DFT results

Crystal	Symmetry	System	Method	Calculated Eg [eV]
LiHg2AlSe4	I-4	+1% biaxial strain in the (110) plane	TASK	2.02